Calculated properties

[harmonic transition-state theory on RPBE//rev-vdW-DF2] the reaction Al(CH3)2(Cp)* → Al(CH3)2* + (Cp)* on Al/Rh-terminated RhAl(110) (remark: an adsorbate's ring lies on the surface, and has nearly left its metal; only an estimate, as no saddle converged): log10 of the forward rate coefficient in s⁻¹ at 200 °C = 12.6, log10 of the forward rate coefficient in s⁻¹ at 300 °C = 12.8, log10 of the forward rate coefficient in s⁻¹ at 400 °C = 13.0
[r2SCAN molecular dynamics] adsorbate-free monoclinic HfO2(-111), one impact of a neutral 50 eV Ar atom, polar angle 55° from the surface normal, flight line 1.49 Å from O 0.6 Å down from the top and 0.70 Å from Hf 0.9 Å down from the top, slab temperature 0 K, depth = distance below the highest host atom, negative if above (remark: one trajectory, not a mean): E_kin,proj(t = 25.9 fs) = 49.84 eV, E_kin,proj(t = 30.1 fs) = 48.95 eV, E_kin,proj(t = 43.5 fs) = 37.84 eV, E_kin,proj(t = 48.8 fs) = 18.97 eV, E_kin,proj(t = 55.7 fs) = 17.80 eV, E_kin,proj(t = 84.2 fs) = 16.77 eV